Simulation summary

MgCrO<sub>4</sub> (C2/m), phosphorus incorporated on the oxygen sublattice (site 3 of 5), 1 in 32; MS0; net spin moment of the cell 3 μB; largest spin moment on one atom 0.944 μB
La<sub>2</sub>YSc (Cm), neutral vacant lanthanum site (site 2 of 2), 36-atom cell; OFR2; density of states within about 0.4 eV of the Fermi level 1.462 states/eV per atom
La<sub>2</sub>Zr<sub>2</sub>O<sub>5</sub>Te<sub>2</sub> (I4/mmm), (101) slab, 4.1 Å film; DFT (r2SCAN); electron affinity 3.23 eV
Y<sub>6</sub>GeTe<sub>3</sub>Se<sub>2</sub> (C2/m), iodine incorporated on the tellurium sublattice (site 1 of 2), 1 in 9; DFT (r2SCAN); density of states within about 0.4 eV of the Fermi level 0.397 states/eV per atom
In<sub>8</sub>P<sub>2</sub>As<sub>3</sub>Sb<sub>3</sub> (Cm); DFT (r2SCAN); calculated gap between filled and empty levels 0.000 eV
TiCoPtGa (R3m), neutral vacant gallium site, 32-atom cell; DFT (PBEsol); mean outward shift of the defect site's first shell of neighbours -0.064 Å; largest shift of a host atom 0.083 Å
CaYPd4Ga2 (P-6m2), neutral Y-on-Ga antisite, 32-atom cell; MN12-SX; density of states within about 0.4 eV of the Fermi level 0.393 states/eV per atom
NbCo<sub>5</sub> (Cmmm); DFT (PBEsol); volume 11.3 Å³ per atom
Fe2Pt2PdNi (Cm); SevenNet-l3i5 (machine-learned potential); bulk modulus 191 GPa
In<sub>2</sub>Ga<sub>2</sub>P<sub>3</sub>As (P3m1), (11-20) slab, 4.0 Å film; HISS; electron affinity 3.48 eV
ordered In<sub>0.6</sub>Al<sub>0.4</sub>P (Cm), (010) slab, 8.1 Å film; HSEsol; ionization energy 5.95 eV
Nb3Si2 (P4/mbm), (100) surface, 13.4 Å film; r2SCAN+SOC; density of states within about 0.2 eV of the Fermi level 0.610 states/eV per atom
AgBaBiS₃ (P2₁/m, monoclinic); hybrid DFT (HSE06); calculated smallest direct gap 1.882 eV
SrCu<sub>2</sub>O<sub>2</sub> (I4<sub>1</sub>/amd); r2SCAN+rVV10; calculated widest gap near the Fermi level 2.131 eV; calculated gap between filled and empty levels 2.131 eV; vs observed: band gap 3.2 eV (p-type)
Hf<sub>4</sub>Ti<sub>2</sub>Al<sub>3</sub>C<sub>3</sub> (C2/c), neutral vacant carbon site (site 1 of 2), 24-atom cell; DFT (r2SCAN); density of states within about 0.4 eV of the Fermi level 0.427 states/eV per atom
MnFe2Ni2 (R-3m), Cu substituting for Fe, 1 in 14; hybrid DFT (HSE06); density of states within about 0.4 eV of the Fermi level 0.267 states/eV per atom; spin polarisation near the Fermi level -8.94 %; net spin moment of the cell 79.54 μB; largest spin moment on one atom 4.026 μB
Na<sub>2</sub>ZnPH (P2<sub>1</sub>/m), (100) slab, 17.9 Å film; r2SCAN+rVV10; ionization energy 2.26 eV
Zr<sub>4</sub>GaSi (P4/mcc), (101) slab, 8.3 Å film; DFT (r2SCAN); work function 3.45 eV
Cs3CdCl5 (I4/mcm), neutral Cs vacancy (10-fold site), 36-atom cell; DFT (r2SCAN) (remark: doubtful); net spin moment of the cell 1 μB
TaWMo<sub>4</sub>Al<sub>2</sub> (R-3m); EAM (force field); lowest optical phonon at the zone centre (negative if imaginary) 91.15 cm⁻¹
KH (Fm-3m); PBE0@PBE; calculated widest gap near the Fermi level 5.229 eV; calculated gap between filled and empty levels 5.229 eV
Mg<sub>6</sub>AuZn (C2/m), platinum incorporated on the gold sublattice, 1 in 4; DFT (PBEsol); density of states within about 0.4 eV of the Fermi level 0.346 states/eV per atom
Ga<sub>2</sub>NAs (Cm); r2SCAN+D3(BJ); density of states within about 0.4 eV of the Fermi level 0.070 states/eV per atom
Pd<sub>3</sub>In<sub>7</sub> (Im-3m), sodium incorporated on the indium sublattice (7-fold site), 1 in 28; SevenNet-0 (machine-learned potential); substitution energy 0.10 eV